DFT results

## CCHCHCC adsorbate on Ru(10$\bar{1}$1)
rev-vdW-DF2 results
remark: this method missed its lab check
energy of formation from CH$_4$(g) and H$_2$(g): 4.46 eV

## alpha-quartz silica (space group P3$_2$21), Al dopant on a Si site next to a N dopant on an O site (Al$_{Si}$–N$_{O}$), charge 0, spin 1, about C1 symmetry, nucleus: O with 1 Si at 1.58 Å and 1 Al at 1.70 Å, 2.78 Å from the atom with the most spin
HSE06 results
a$_{iso}$(¹⁷O): -3.54 MHz
uniaxial hyperfine constant b of the oxygen-17 nucleus (A∥ = a + 2b): -1.90 MHz
¹⁷O quadrupole coupling constant: -3.45 MHz
EFG asymmetry parameter η: 0.24
net spin within the atom's Voronoi cell: 0.020 electrons
local s-channel spin population (PAW-sphere projection): 0.001 electrons

## a-HfO$_2$ slab with 6.7 surface OH per nm², reaction SiMe3Cl → SiMe3* + Cl* (SiMe3Cl = chlorotrimethylsilane), 10 Pa gas pressure, 1.19 nm² cell
transition-state theory on HSE06-D3(BJ)//r2SCAN+rVV10 results
remark: r2SCAN+rVV10 missed its lab check on sticking probabilities; a lower path may exist; one patch of a glass that a learned potential made; the product can fall back, so it assumes a further step that takes 1 s; with estimated vibrations
log10(net TOF / s⁻¹) at 150 °C, without competing reactions: -1.6
log10(net TOF / s⁻¹) at 250 °C, without competing reactions: -1.5
log10(net TOF / s⁻¹) at 350 °C, without competing reactions: -1.4
log10(net TOF / s⁻¹) at 450 °C, without competing reactions: -2.1

## w-aluminum nitride, B dopant on an Al site next to a C dopant on a N site (B$_{Al}$–C$_{N}$), most favourable atomic arrangement for each defect charge
HSE06 results
remark: not checked against measurements
ε(0/-1) − E$_{VBM}$ at ΔV/V = -1.5% (hydrostatic): 1.986 eV
ε(0/-1) − E$_{VBM}$ at ΔV/V = +1.5% (hydrostatic): 1.961 eV
(0/-1) charge transition level above the VBM at +2% biaxial strain in the (001) plane: 1.814 eV
CTL (0/-1) from the valence band edge at -1% strain, [100] uniaxial loading, most favourable orientation: 2.007 eV
CTL (0/-1) from the valence band edge at +1% strain, [100] uniaxial loading, most favourable orientation: 1.947 eV

## rhodium aluminide (space group Pm$\bar{3}$m), disorder due to antisite defects, LRO parameter 0.91, ordered = 1, random = 0
PBEsol results
d$_{min}$(Al–Al): 2.53 Å
minimum interatomic distance r$_{min}$ for Al-Rh pairs: 2.33 Å
d$_{min}$(Rh–Rh): 2.60 Å

## bare Al(111) surface, surface Al atom (bonded to 9 Al, and to Cl of the adsorbate; 0.2 Å above the adsorbate-free surface's top heavy atom) beside reacted SiH2Cl2 (split into ClH2Si (on Al) and Cl (on Al)), coverage 0.91 × 10¹⁴ cm⁻²
r2SCAN ΔSCF on r2SCAN+rVV10 geometries results
remark: its lab check passed, but had no case like this; other products may be lower
binding energy E$_b$ of the aluminum 2p3/2 level with respect to the Fermi energy after calibration to one experimental line: 73.02 eV
Al 2p3/2 binding energy shift relative to the substrate peak: 0.36 eV
initial-state term of ΔE$_B$(Al 2p3/2) relative to the substrate line: 0.42 eV
final-state contribution to the Al 2p3/2 core-level shift relative to the substrate peak: -0.06 eV

## bare TiN(100), O atom (bonded to C, and to Ti of the surface; accepting an H bond from O) of intact adsorbed acetylacetone (enol), coverage 0.86 per nm²
r2SCAN ΔSCF on r2SCAN+rVV10 geometries results
remark: not checked against measurements
core-level O 1s binding-energy shift (relative to O bonded to C in gaseous Hacac, after adding the adsorbate-free surface's work function): -3.11 eV
initial-state part of the O 1s shift (relative to O bonded to C in gaseous Hacac, after adding the adsorbate-free surface's work function): -0.67 eV
final-state (screening) part of the O 1s shift (relative to O bonded to C in gaseous Hacac, after adding the adsorbate-free surface's work function): -2.44 eV

## a-TiO$_2$ slab with 4.1 surface OH per nm², inhibitor layer of bis(dimethylamino)dimethylsilane (bound by SiMe2(NMe2)2 + H* → SiC4H12N* + C2H7N), supercell area of 1.46 nm²
rev-vdW-DF2//r2SCAN+rVV10 results
remark: r2SCAN+rVV10 missed its lab check on layers' densities and losses; one patch of a glass that a learned potential made
ΔE per molecule added, θ = 0 → 0.7 nm⁻²: -1.34 eV
ΔE per molecule added, θ = 0.7 → 1.4 nm⁻²: -1.25 eV
ΔE per molecule added, θ = 1.4 → 2 nm⁻²: -0.93 eV
ΔE per molecule added, θ = 2 → 2.7 nm⁻²: -0.51 eV

## Al3Sc (space group Pm-3m), Mg on Sc's site
LAK + defect scattering theory results
remark: not checked against measurements
dilute-limit defect resistivity per at.%: 7.05 μΩ cm per at.%

## cation-deficient wurtzite Zn$_{0.67}$Mg$_{0.33}$O with 4.17% of cation sites vacant to compensate Zr on 4.17% of cation sites, fully relaxed, single Zn$_{28}$Mg$_{16}$Zr$_2$O$_{48}$ SQS
HSE06 results
remark: not checked against measurements
piezoelectrically stiffened longitudinal sound velocity along the c axis: 5.87 km/s

## IrO2 (space group P42/mnm), Ru on O's site, rich limits set by the pure elements or spontaneous vacancies, ignoring other compounds
RPBE on r2SCAN geometries results
remark: not checked against measurements
heat of solution of bulk ruthenium at the Ir-rich limit: 4.93 eV
heat of solution of bulk ruthenium at the O-rich limit: 5.85 eV

## YPd$_2$Ga (space group Pnma), DFT structure at the r2SCAN level, a axis longest and c shortest
HSE06 results
Sharvin conductance per unit area through the (001) plane: 0.371 ×10¹⁵ S/m²
Sharvin conductance per unit area through the (100) plane: 0.401 ×10¹⁵ S/m²
Sharvin conductance per unit area through the (010) plane: 0.569 ×10¹⁵ S/m²
Sharvin conductance per unit area through the (110) plane: 0.510 ×10¹⁵ S/m²
Sharvin conductance per unit area through the (101) plane: 0.385 ×10¹⁵ S/m²
Sharvin conductance per unit area through the (011) plane: 0.466 ×10¹⁵ S/m²

## amorphous InGaZnO4 of low density (5.24 g/cm³), O atom (bonded to 1 In and 2 Zn; 3.70 Å from the defect) at an O vacancy (charge +2; the missing O was bonded to 1 Ga and 3 Zn; nearest metals Zn at 1.8 Å, Ga at 2.0 Å, Zn at 2.8 Å, Zn at 2.8 Å and In at 3.5 Å)
HSE06 on r2SCAN geometries results
remark: such values missed their lab check; a learned potential made the glass; includes a lasting rearrangement of the glass
C_Q(¹⁷O): 5.23 MHz

## SiH$_3$ on Mo(110) with 10.7 preadsorbed O atoms per nm², A = 1.12 nm²
RPBE//rev-vdW-DF2 results
remark: the same calculation in rev-vdW-DF2 missed its lab check on clean surfaces; the layer rearranges into a higher form than its reference, and a lower one may exist; an adsorbed state may be short-lived; the layer has a lower arrangement that the search missed
energy of formation from SiH$_4$(g) and H$_2$(g): -0.56 eV
ΔE$_{ads}$ relative to the clean surface (positive = weaker adsorption): 1.04 eV

## GaAl$_7$N$_8$ (space group Cm), C dopant on an Al site (C$_{Al}$), ordered-alloy cell, site 4b, N coordination number 4, mean interatomic distance to these N atoms 1.89 Å
r2SCAN with HSE06 band edges results
remark: the host's gap may be too narrow; this method missed its lab check
E(+1/0) - E$_{VBM}$: 3.68 eV
E$_{CBM}$ - E(+1/0): 1.55 eV
E(0/-1) - E$_{VBM}$: 4.14 eV
E$_{CBM}$ - E(0/-1): 1.09 eV

## oxygen vacancy with incorporated nitrogen near the interface between amorphous Al$_2$O$_3$ and the amorphous InGa$_3$Zn$_2$O$_8$ beneath it, a-InGa$_3$Zn$_2$O$_8$ side of interface 1, d = 0.3 Å
HSE06 results
remark: one site in one model
net spin polarization N↑ − N↓ in charge state 0: 1 μ_B
N–Ga bond length, the shortest bond of the N atom, in charge state 0: 1.893 Å
Q(N) from IAO analysis, charge state 0: -0.86 e
highest Hirshfeld atomic spin density, on N, q = 0: 0.77 μ_B

## single gas-phase pair of neutral H and Zr atoms, lowest electronic state found, unrestricted calculation
scalar-relativistic MP2 results
remark: unlike r2SCAN's
net number of unpaired spins at a separation of 1.4 Å: 1
net number of unpaired spins at a separation of 1.5 Å: 1

## a Ge dangling bond (backed by three Ge) near the interface of GeO2 on Ge(001) (model 2), 0.2 Å into the Ge from interface 2, total charge 0, reaction: Ge• + H2 → Ge-H + H
LC-ωPBE results
remark: one path at one site in one model; the released atom ends up bonded, not free; not checked against measurements
E$_a$,fwd: 1.24 eV
back-reaction barrier, E$_b$,rev: 1.52 eV
energy difference between final and initial states, E$_f$ − E$_i$: -0.28 eV

## SH⁻ formation via Ti atom loss upon electron attachment to gas-phase Ti(SH)
PBE0-D3(BJ)//ωB97X-D3(BJ) results
remark: not checked against measurements; a ground state's spin is unsure
thermochemical reaction threshold ΔE(0 K): 1.31 eV

## sinoite (disilicon dinitride oxide), Ta interstitial (Ta$_{i}$)
r2SCAN with HSE06 band edges results
remark: a lower state may be missing; spin-orbit coupling matters here, and is left out; less sure for a partly filled d or f shell; an unsure finite-size correction; the host's gap may be too narrow
E(+3/+2) - E$_{VBM}$: 2.06 eV
E$_{CBM}$ - E(+3/+2): 4.56 eV
E(+2/0) - E$_{VBM}$: 3.51 eV
E$_{CBM}$ - E(+2/0): 3.11 eV
E(-2/-3) - E$_{VBM}$: 5.89 eV
E$_{CBM}$ - E(-2/-3): 0.72 eV

## gallium phosphide (space group F$\bar{4}$3m), (110) antiphase boundary, periodic faults 28 Å apart, at +2% equibiaxial in-plane strain, after lateral sliding from ideal registry
TASK on r2SCAN geometries results
remark: not checked against measurements
theoretical BGN: 0.596 eV
valence band maximum relative to that of the perfect crystal: 0.429 eV
conduction band offset relative to the perfect crystal (positive upward): -0.167 eV

## solid Os(tfac)2(CO)2, hypothetical molecular solid isotypic with the ruthenium analogue, ordered approximant of a disordered crystal, P$\bar{1}$, Z(primitive) = 2
rev-vdW-DF2 results
crystal density: 2.315 g/cc

## amorphous Si$_3$N$_4$ with 4.3×10¹⁴ cm⁻² NH$_2$ and 4.3×10¹⁴ cm⁻² NH, 1-octanethiol adsorbed, supercell area of 2.33 nm²
transition-state theory on HSE06-D3(BJ)//r2SCAN+rVV10 results
remark: not checked against measurements; one patch of a glass that a learned potential made; the slab has a lower form
Arrhenius E$_a$ for molecular desorption at 250 °C: 1.10 eV
log10(k$_{des}$/s⁻¹) for molecular desorption at 150 °C: 6.1
log10(k$_{des}$/s⁻¹) for molecular desorption at 250 °C: 8.7
log10(k$_{des}$/s⁻¹) for molecular desorption at 350 °C: 10.4
log10(k$_{des}$/s⁻¹) for molecular desorption at 450 °C: 11.6

## O-site N in amorphous Ga-Zn mixed oxide ([Ga]:[Zn] = 1:5), threefold O site in the pristine host with Ga at 1.81 Å and Zn at 1.86 and 1.92 Å, E$_F$ = E$_C$, ½N$_2$ and ½O$_2$ as references
HSE06 results
remark: a learned potential made the glass; not checked against measurements, and a related check on crystals missed; a single hole may be bound too weakly; one site in one model
charged-state formation energy (q = 0): 4.52 eV

## tantalum (space group Im$\bar{3}$m), pure shear stress on the (110) plane in the [1$\bar{1}$0] direction
RPBE results
remark: the same calculation in r2SCAN missed its lab check; the functionals may not fail in the same way
ideal shear strength τ$_{max}$ (first peak of true stress vs. strain): 4.36 GPa

## Ga$_2$O$_3$ with an amorphous structure, one H2 molecule
PBE0-D3(BJ) on r2SCAN+rVV10 geometries results
remark: not checked against measurements; a learned potential made the glass; for the intact gas, which may also react with the glass; in some cells a lower site may be missing
median over 5 cells of the minimum solution energy (relative to the free gas, negative if bound): 0.04 eV

## bare Cu(111), reaction RuCp2 → C10H9Ru* + H* (by C-H scission; RuCp2 = bis(cyclopentadienyl)ruthenium) at a full inhibitor layer of acetic acid (bound by AcOH → C2H3O2* + ½ H2; 6.7 per nm²), less one molecule per cell,, 1.48 nm² cell
rev-vdW-DF2//r2SCAN+rVV10 results
remark: not checked against measurements; an unconfirmed saddle; the inhibitors move aside, over an unknown barrier
transition-state energy referenced to the reactants at infinite separation: 2.22 eV
energy barrier with respect to the adsorbed state: 2.73 eV
transition-state destabilization by the inhibitor (positive if raised), inhibited minus uninhibited surface at their respective best sites: 1.76 eV

## a-SiOₓ with x = 1.75 and one extra Cu atom, energetically preferred site of each cell, arithmetic mean over cells
r2SCAN results
remark: not checked against measurements; the glass is a bond-switching model
E(+1/0) - E$_{VBM}$: 2.96 eV
E(0/-1) - E$_{VBM}$: 3.01 eV

## intermediate in the aqueous cleavage of the Si-N bond of Si(OH)3-NHSi(OH)3 (a cluster model of silicon nitride) by water (helped by H3PO4), 3 further explicit waters, etchant at 1 mol/L, associative path; at this point: adduct
B3LYP-D4/C-PCM results
internuclear distance of the scissile Si–N bond to the leaving group: 1.994 Å

## amorphous multicomponent oxide with In, Ga and Zn cations in a mole ratio of 1:1:2, O atom (bonded to 2 In and 2 Zn at 1.98 to 2.13 Å), undefected host, quenched structure no. 2
r2SCAN results
remark: such values missed their lab check; a learned potential made the glass; the sign means little, as η is near 1
C_Q(¹⁷O): -1.71 MHz
EFG asymmetry parameter η: 1

## Li$_2$PtH$_2$ (space group Immm), r2SCAN-optimized geometry with lattice parameters a < b < c
r2SCAN results
Sharvin conductance per unit area through the (111) plane: 0.360 ×10¹⁵ S/m²

## elementary step CH$_2$OH* → HCHO* + H* on β-Mo$_2$N(001) (Mo/N termination)
harmonic transition-state theory on optB88-vdW//rev-vdW-DF2 results
remark: the same calculation in rev-vdW-DF2 missed its lab check on barriers; the program warned about an electronic state
log10(k$_f$/s⁻¹) at 200 °C: 7.7
log10(k$_f$/s⁻¹) at 300 °C: 8.6
log10(k$_f$/s⁻¹) at 400 °C: 9.3